We ran r²SCAN+rVV10 on tetragonal CoAg$_{2}$I$_{4}$ (space group P-42m) (spins up-up-down) and found that its magnetic moment per atom is 0.14 μB/atom.
When hexagonal YbTlSe$_{2}$ (space group P6$_{3}$/mmc) (on the lattice of CsYbSe2) is calculated with PBEsol (remark: 4f levels left out), the calculated bandgap energy is 1.00 eV.
When rhombohedral Ni$_{2}$Ca$_{5}$Sr$_{3}$S$_{12}$ (space group R32) (-0.8% biaxial strain in the (11-20) plane) is calculated with PBEsol, the volume is 21.0 A^3/atom.
We ran MS1 on TiSn2S2Te2Se2 (space group C2/m) (-3% biaxial strain in the (100) plane) and found that its DOS near E$_{F}$ (about ±0.2 eV) is 0.254 states/eV per atom.